Calculated properties

Within DFT-HSE06, Ba1 Ga1 La1 O4 (space group P2_12_12_1) is found to have an enthalpy of formation of -2.82 eV per atom.